Formula	Symmetry	Case	Functional	Electron affinity [eV]
MgCd$_2$ZnS$_4$(11$\bar{2}$0) surface	P3m1	10.0 Å slab	PBEsol	3.95
ordered CdSe$_{0.5}$Te$_{0.5}$(11$\bar{2}$0) surface	P3m1	8.9 Å slab	PBEsol	4.07
ordered Ga$_{0.5}$Al$_{0.5}$Sb(100) surface	P$\bar{4}$m2	19.6 Å slab	PBEsol	4.12
Ge5S2Te3	Cm	(010) surface, 4.0 Å film	PBEsol	3.66